{"compound": "rutile MgF2", "space_group": "P42/mnm", "system": "Al on Mg's site", "method": "r2SCAN", "number of unpaired spins in charge state +1": 0.0, "number of unpaired spins in charge state 0": 1}
{"compound": "rhodium", "system": "silicon-vacancy pair (Si_Rh–V_Rh), in the lowest form on its migration path", "method": "RPBE", "remark": "the same calculation in PBEsol missed its lab check", "lowest eigenvalue of the elastic dipole tensor (positive for lattice expansion) [eV]": -11.3, "intermediate principal elastic dipole component (sign convention: positive = expansive) [eV]": -9.6, "largest eigenvalue of the defect force-dipole tensor (positive when the defect expands the lattice) [eV]": -9.2}
{"compound": "gaseous PtOBr2", "system": "name: dibromooxoplatinum", "method": "PBE0-D3(BJ)//ωB97X-D3(BJ)", "remark": "the singlet is spin-contaminated, so the true gap may differ much; a ground state's spin is unsure", "ΔE_elec(singlet − triplet) [eV]": 0.08}
{"compound": "vacancy-compensated Ni-doped HfO2 (monoclinic, P21/c) with 9.38% Ni on cation sites and 4.69% vacancies on O sites", "system": "stress-free, one quasi-random Hf29Ni3O61 cell", "method": "r²SCAN+rVV10", "remark": "not checked against measurements; an electronic state is unsure", "orientationally averaged ε_∞": 4.52}
{"compound": "La3Pd5Si", "space_group": "Imma", "system": "r2SCAN structure, axes a < c < b", "method": "r²SCAN + Boltzmann transport with a constant mean free path", "remark": "this method missed its lab check", "ordinary Hall coefficient for B ∥ a and ω_cτ ≪ 1 at 295 K (R_H < 0 for electrons) [×10⁻¹⁰ m³/C]": -8.71, "normal Hall coefficient at 295 K (low field along b, negative for n-type conduction) [×10⁻¹⁰ m³/C]": -2.78, "ordinary Hall coefficient R_0 in the low-field limit (T = 295 K, H ∥ c, negative for electrons) [×10⁻¹⁰ m³/C]": -3.77, "ordinary R_H at 295 K (low-field limit, directional average, negative if electron-like) [×10⁻¹⁰ m³/C]": -5.08}
{"compound": "otherwise H-covered 4H-SiC(000-1) with bilayer steps", "system": "reaction SiH4(g) → SiH3* + H* (dissociative adsorption) at two neighbouring atoms of a step's edge (bare Si and bare Si), 2.62 nm² cell", "method": "r²SCAN+rVV10", "remark": "this method missed its lab check on barriers; a barrierless path may exist; a spin crossing wasn't calculated; its electronic state is in doubt", "barrier for the reverse reaction [eV]": 2.72}
{"compound": "tungsten disilicide", "space_group": "I4/mmm, #139", "system": "C11b structure, in tension along [110], other stresses relaxed", "method": "r2SCAN", "remark": "this method missed its lab check; in r2SCAN an instability sets in before the peak", "ideal strength in tension (first peak of the true stress vs. strain curve) [GPa]": 43.4, "ideal strength to Young's modulus ratio": 0.090}
{"compound": "CH3N adsorbed on Si-terminated t-MoSi2(112)", "method": "r²SCAN+rVV10//rev-vdW-DF2", "remark": "the same calculation in rev-vdW-DF2 missed its lab check", "ΔE_form with CH4, NH3 and H2 gases as the energy reference [eV]": 0.35}
{"compound": "an isolated pair of neutral Co and Tl atoms", "system": "lowest electronic state found, spin-unrestricted", "method": "scalar-relativistic Hartree-Fock", "remark": "unlike r2SCAN's", "net number of unpaired spins at a separation of 1 Å": 4, "net number of unpaired spins at a separation of 1.1 Å": 4, "net number of unpaired spins at a separation of 1.2 Å": 4, "net number of unpaired spins at a separation of 1.3 Å": 4, "net number of unpaired spins at a separation of 1.4 Å": 4, "net number of unpaired spins at a separation of 1.5 Å": 4}
{"compound": "a-Na2Si2O5", "system": "reaction Na-O + H2O → Na-OH + H-O of one molecule with one Na-O bond, at one 2.2 Å bond picked for a low transition state and for a low product, with the attacked Na bonded to 3 O, and the leaving O to 1 Si and 2 Na at angles of 87° and 145° to the bond", "method": "r²SCAN+rVV10", "remark": "a learned potential made the glass", "computed E_LUMO − E_HOMO at Γ for the starting cell without the molecule [eV]": 3.90, "computed HOMO–LUMO gap of the reactant-complex cell at Γ [eV]": 4.01}
{"compound": "gaseous [LiI]2", "system": "name: lithium iodide dimer", "method": "r²SCAN-D4//ωB97X-D3(BJ)", "remark": "not checked against measurements", "vertical ionization energy [eV]": 8.68, "adiabatic ionization potential with rearrangement of the cation [eV]": 8.17, "vertical EA [eV]": 0.28, "adiabatic EA (anion rearranges during geometry optimization) [eV]": 0.44, "vertical detachment energy of the rearranged negative ion [eV]": 1.53}
{"compound": "the gas-phase dissociative ionization e⁻ + CCl2Br2 → CCl2Br⁺ + Br + 2 e⁻", "method": "r²SCAN-D4//ωB97X-D3(BJ)", "0 K thermochemical limit for the reaction [eV]": 10.04}
{"compound": "gas-phase ion-pair formation e⁻ + LuMe3 → LuMe2⁺ + CH3⁻ + e⁻", "method": "r²SCAN-D4//ωB97X-D3(BJ)", "remark": "not checked against measurements", "0 K thermochemical limit for the reaction [eV]": 8.72}
{"compound": "clean Si0.25Ge0.75(001)-2×1", "system": "band of the symmetric Ge-H stretch of GeH3 bonded to Si (one mode per cell) at the reacting site after the step GeH4(g) → GeH3* + H* (at the two atoms of one dimer (bare Si and bare Si)), 2.5 nm² cell", "method": "r²SCAN+rVV10", "remark": "not checked against measurements; this method's intensities are noisy on Si and Ge, and weak ones by twofold or more; the product may have lower forms", "infrared intensity per cell for polarization perpendicular to the surface [km/mol]": 14}
{"compound": "amorphous mixed oxide of indium, gallium and zinc in the atomic proportions 2:1:1", "system": "O atom (bonded to 2 In and 1 Ga; 3.44 Å from the defect) at an O vacancy holding one H (charge +1; as H on metal; the missing O was bonded to 3 In and 1 Ga; nearest metals In at 2.0 Å, Ga at 2.0 Å, In at 2.7 Å, In at 3.3 Å and Ga at 3.6 Å)", "method": "r2SCAN", "remark": "not checked against measurements; a learned potential made the glass; without the cell's charged background, about 0.2 eV higher per unit of positive charge; with the core hole its sign may differ", "initial-state contribution to the O 1s binding energy shift from the average over O atoms in the defect-free film [eV]": 0.01, "initial-state ΔBE(O 1s) vs. the same atom without the defect [eV]": 0.09}
{"compound": "Sr3Ti2O7 in the Ruddlesden-Popper structure with lanthanum and sodium dopants on strontium sites (1 La and 1 Na in 2 formula units)", "system": "lowest arrangement found, stress-free, space group P1, the ideal Ruddlesden-Popper cell's axes a ≤ b, single domain at 0 K and fixed strain", "method": "PBEsol", "remark": "the same calculation in r2SCAN+rVV10 missed its lab check; the cell is polar, so this may be a frozen ferroelectric's response", "dielectric constant along a between fields of ±1 MV/cm": 125, "induced dipole moment per unit volume along a at 1 MV/cm (stiffer bias polarity) [μC/cm²]": 9.69, "stored energy density at 1 MV/cm along a (stiffer field polarity) [J/cm³]": 4.55, "ΔP_a at E = 1 MV/cm (softer polarity) [μC/cm²]": 12.18, "energy storage density at 1 MV/cm along the a axis, in the softer sense [J/cm³]": 6.03}